{"compound": "non-crystalline In–Ga–Zn oxide with [In]:[Ga]:[Zn] = 1:1:2", "system": "Ga atom (bonded to 4 O; to 5 O without the defect; 3.18 Å from the defect) at interstitial H (charge -1; as H on metal; nearest metals Zn at 1.7 Å, Ga at 1.7 Å, Zn at 2.6 Å, Ga at 3.2 Å and In at 3.3 Å)", "method": "HSE06 on r2SCAN geometries", "remark": "such values missed their lab check; a learned potential made the glass; usually not the lowest form at this charge; includes a lasting rearrangement of the glass", "quadrupole coupling C_Q of ⁷¹Ga [MHz]": 16.0}
{"compound": "F-modified a-InGaZnO4 (O → 2 F, 7.7 per nm²), initially bare", "system": "recoil ejection of In from the surface, kick along the outward normal to the In atom, which has 2 In-O and 4 In-F bonds to the surface and lies 1.78 Å below the highest atom, 1.16 nm² cell at 0 K, one trajectory after a recoil of 8.822 eV, the departing fragment being the kicked atoms with any ligands that hung on them, less any that have broken away", "method": "r2SCAN molecular dynamics", "remark": "may be off, as the trajectory didn't conserve energy well; a learned potential made the glass", "force pulling the departing fragment back (at 226.31 fs) [eV/Å]": -3.54, "force pulling the departing fragment back (at 271.31 fs) [eV/Å]": -1.33}